Calculated properties

We ran r2SCAN on Ca2TiSiO6 in Fm-3m and found that its volumetric mass density is 4.11 g/cm³, its energy relative to the most stable decomposition products is 82 meV per atom and its cohesive energy E$_{c}$ is 6.34 eV/atom.